| compound | space group | theory | ΔHf [eV atom⁻¹] |
|---|---|---|---|
| Al₂NbV | P4/mmm | DFT (r2SCAN) | -0.32 |
| Al₃FeSi₂ | Pbcn | DFT (PBEsol) | -0.31 |
| Pb7S5Se2 | P-1 | SevenNet-l3i5 (machine-learned potential) | -0.55 |
| CuSi₃Y | P2/m | DFT (PBEsol) | -0.51 |